{"compound": "low-cristobalite SiO2(101) (single-silanol coverage: 4.9 nm⁻²)", "system": "band of the symmetric Ga-O stretch of OH bonded to Ga (mixed with the Ga-O stretch of O bonded to Ga and Si; one mode per cell) at the reacting site before the step Ga-O-H* + HfCl4 → Ga-O-HfCl3* + HCl (earlier: GaMe3 binds at O-H and loses Me as CH4, then H2O replaces the grafted group's Me with OH, releasing CH4 (twice)), 1.6 nm² cell", "method": "rev-vdW-DF2", "avg. bond length (stretching bonds) [angstrom]": 1.824}